First-principles data

formula  space group  case  theory  lattice constant a [Å]  lattice constant c [Å]  density [g/cm³]  mean distance to the nearest neighbour [Å]  shortest distance from C to its first shell of neighbours [Å]  longest distance from C to its first shell of neighbours [Å]
CdC₆  P6/mmm, No. 191  at 3 GPa  GGA-PBE  4.253  6.405  3.053  1.714  1.416  1.420